Calculated properties

r2SCAN gives a Zn atom (bonded to 5 O; 3.00 Å from the defect) at interstitial H (charge -1; as H on metal; nearest metals Ga at 1.6 Å, Ga at 2.5 Å, Zn at 2.7 Å, Ga at 2.8 Å and Zn at 3.0 Å) in amorphous Ga-Zn-O with Ga:Zn = 1:1 (remark: not checked against measurements; a learned potential made the glass; usually not the lowest form at this charge; includes a lasting rearrangement of the glass; without the cell's charged background, about 0.2 eV higher per unit of positive charge; with the core hole its sign may differ) an initial-state Zn 1s core-level binding energy shift relative to the Zn average in the defect-free film of -0.16 eV and a Zn 1s BE shift (initial state only, same atom, defective minus pristine) of 0.06 eV.